Computed values

formula; space group; case; theory; ionization potential (IP) [eV]; experimental value
(10-10) wurtzite HgTe surface; P63mc; t_film = 16.0 Å; HSE06; 5.23; HgTe (F-43m): ionisation energy 5.5 eV (photoelectric threshold)